Computed values

PBEsol ΔSCF on r²SCAN+rVV10 geometries run on bare Cu(111), Al atom (in C4H13AlN; bonded to 2 H and N, and to 3 Cu of the surface) of reacted AlH3(NEtMe2) (split into C4H13AlN (on Cu) and H (on Cu)), coverage 1.14 per nm² (remark: not checked against measurements; other products may be lower) finished: core-level Al 2p3/2 binding-energy shift (relative to Al bonded to 3 H and N in gaseous AlH3(NEtMe2), after adding the adsorbate-free surface's work function) = -0.47 eV
r²SCAN+rVV10 run on amorphous Si3N4 with 4.3 NH2 and 4.3 NH per nm², surface N atom (bonded to 3 Si, and to Hf of the adsorbate; 2.1 Å below the adsorbate-free surface's top heavy atom) beside the adsorbed product of the step N-H* + HfCl4 → N-HfCl3* + HCl, coverage 0.86 per nm² (remark: one small patch, and a learned potential made the glass; the surface is metastable, as it has a lower form; the product may have lower forms) finished: d_min(N–Si) = 1.77 Å, distance from N to its farthest bonded Si neighbor = 1.79 Å, d(N–Hf_ads) = 2.67 Å
rev-vdW-DF2 run on subsurface H interstitial in Mo(110), 1.8 H atoms/nm², most stable site up to 2.15 Å deep finished: Δz of H from the topmost clean-surface atoms (positive outward) = -0.91 Å, distance from the hydrogen atom to its nearest molybdenum neighbor = 1.81 Å, Bader effective charge of H = -0.44 e
optB86b-vdW on r²SCAN geometries run on MoSi2 in I4/mmm, Pt interstitial (remark: not checked against measurements; may not be converged with the cell's size) finished: heat of solution of Pt from bulk platinum = 3.64 eV
GGA-PBEsol run on 2×1-reconstructed (100) face of silicon with each row consisting of identically oriented OH–Si–Si–H dimers, band of the antisymmetric Hf-Cl stretch of Cl bonded to Hf (one mode per cell) at the reacting site after the step O-H* + HfCl4 → O-HfCl3* + HCl, 1.2 nm² cell (remark: the product may have lower forms) finished: mean internuclear distance r of the bonds taking part in the stretch = 2.338 Å
r²SCAN-D4//ωB97X-D3(BJ) run on gas-phase ion-pair formation e⁻ + BH(OMe)2 → BH(OMe)⁺ + OCH3⁻ + e⁻ (remark: not checked against measurements) finished: E_th (thermochemical, 0 K) = 10.63 eV
r2SCAN meta-GGA run on 3C-SiC in F-43m, diffusion of C-site B via C vacancies, path: the lowest for long-range travel, charge +1 (remark: not checked against measurements) finished: E_mig = 5.57 eV, migration volume (positive if pressure raises the barrier) = 3.1 Å^3, lowest slope of migration energy vs. tensile biaxial strain in the (001) plane among hop orientations = -246 meV/%, dE_m/dε for in-plane biaxial strain, (001) plane (ε > 0 in tension, max. over orientations) = 299 meV/%, minimum strain derivative of the migration barrier over orientations, uniaxial stress along [110] (tensile strain positive) = -198 meV/%, maximum strain derivative of the migration barrier over orientations, uniaxial stress along [110] (tensile strain positive) = 176 meV/%
r2SCAN meta-GGA run on P21/c-phase HfO2 with 6.25% of cation sites Gd, 3.12% of cation sites Si and 1.56% of O sites vacant to compensate charge, stress-free, one quasi-random Hf29Gd2SiO63 cell (remark: not checked against measurements) finished: shortest axis of the pseudocubic unit cell = 5.144 Å, intermediate axis length of the pseudocubic unit cell = 5.182 Å, longest pseudocubic lattice parameter = 5.338 Å
ωB97M-V/SMD//B3LYP-D4 run on transition state in the aqueous oxidation of the Ge-H bond of GeH(SiH3)2-H (a cluster model of SiGe) by peracetic acid, 3 further explicit waters, etchant at 1 mol/L, one-step oxidation; at this point: Ge-O forms, H-O forms, Ge-H breaks, O-O breaks and 2 H transfers (remark: probably too high, as this functional overestimates saddles with a long O-O bond) finished: bond order (Wiberg) of the Ge–H linkage to the departing fragment = 0.67, intrinsic atomic orbital (IAO) charge on the Ge center = 0.10 e, leaving H atom charge (IAO) = 0.03 e, Wiberg bond index of the forming Ge–O bond = 0.11
r2SCAN meta-GGA run on N_O in amorphous In-Ga-Zn-O (In:Ga:Zn = 1:4:1), charge -1, as a nitride ion, with N bonded to Ga at 1.93 Å, Ga at 1.96 Å, Ga at 2.08 Å, Ga at 2.13 Å (remark: a learned potential made the glass) finished: highest harmonic LVM wavenumber of the defect in a rigid host = 689 cm-1, Bader partial charge on that nitrogen = -1.63 e
r²SCAN-D4/SMD//B3LYP-D4 run on aqueous cleavage of the Sn-O bond of Sn(OH)3-OGa(OH)2(H2O) (a cluster model of an oxide of In, Ga, Zn or Sn, such as IGZO or ITO) by H2O2 (keeping its O-O bond), 3 further explicit waters, etchant at 1 mol/L, a path on which the metal first binds the new group (remark: this method missed its lab check; the metal has fewer neighbors than in many solids, so may react far more easily than its film; the metal may hold too few waters; ωB97M-V's barriers on metals are below measured ones; forms with a further bridge, which can be much lower, were left out) finished: activation free energy at 25 °C (largest rise from the reactants or any earlier minimum) = 49.3 kJ mol⁻¹, common logarithm of the transition-state theory (TST) rate per bond per second in 1 molar etchant at 25 °C = 4.2
r²SCAN ΔSCF on r²SCAN+rVV10 geometries run on bare cubic TaN(100), distorted, C atom (bonded to O and Mo; one of 4 alike) of intact adsorbed Mo(CO)6, coverage 0.65 per nm² (remark: not checked against measurements; the thin slab distorts; the surface is metastable, as it has a lower form; the slab is probably too thin, so it may be 0.4 eV off) finished: chemical shift ΔE_b of the C 1s photoelectron line after adding the work function of the surface without adsorbates, taking C attached to O and Mo in gas-phase Mo hexacarbonyl as zero = -3.93 eV, initial-state part of the C 1s shift (relative to C bonded to O and Mo in gaseous hexacarbonylmolybdenum, after adding the adsorbate-free surface's work function) = -1.27 eV, final-state (screening) part of the C 1s shift (relative to C bonded to O and Mo in gaseous hexacarbonylmolybdenum, after adding the adsorbate-free surface's work function) = -2.66 eV
ωB97M-V//r²SCAN+rVV10 run on amorphous Al2O3 with 7.2 OH/nm², reaction [C2H3O2]* + Mo(CO)6 → [C2H3O2]Mo(CO)5* + CO at a full inhibitor layer of acetic acid (bound by AcOH + OH* → C2H3O2* + H2O; 5.4 per nm²), 1.11 nm² cell (remark: not checked against measurements; one patch of a glass that a learned potential made; the reference layer relaxed to a lower form; the slab has a lower form) finished: energy of the transition state with respect to the separated reactants = 0.58 eV, E_a from the adsorbed state = 1.22 eV, ΔE, separated reactants → adsorbed products = 0.03 eV, E(separated products) − E(separated reactants) = 0.20 eV
ωB97M-V/C-PCM//B3LYP-D4 run on the aqueous cleavage of the Si-N bond of Si(NHSiH3)2F-NHSiH3 (a cluster model of silicon nitride) by H2F3⁻, 3 further explicit waters, etchant at 1 mol/L, associative path (remark: this method missed its lab check) finished: Gibbs free energy change from the isolated reactants to transition state 3 (silicon–nitrogen bond scission) at 25 °C = 20.1 kJ mol⁻¹, ΔG of the product complex vs. separated reactants (25 °C) = -39.0 kJ mol⁻¹
r²SCAN+rVV10 run on freestanding (010)-oriented Hf0.5Zr0.5O2 thin film 8 cation layers thick, cut from the ferroelectric orthorhombic Pca2_1 phase, polar axis c, Hf and Zr in alternate planes, bare (remark: not checked against measurements) finished: E_surf (mean of both faces) = 2.20 J/m2, relative energy with the bulk monoclinic (P21/c) phase set to zero = 495.0 meV per cation, relative energy of the parent bulk polymorph, referenced to bulk monoclinic P21/c = 38.7 meV per cation, vacuum-level difference ΔE_vac between the two sides (absolute value) = 0.00 eV
rev-vdW-DF2 run on CH2C(O)CHC(CH2)O adsorbed on Ru(0001) finished: Bader charge on the adsorbate (net) = -1.08 e, ΔΦ upon adsorption (1 adsorbate per 1.02 nm²) = -0.38 eV, highest adsorbate normal-mode frequency (harmonic approximation) = 3098 cm-1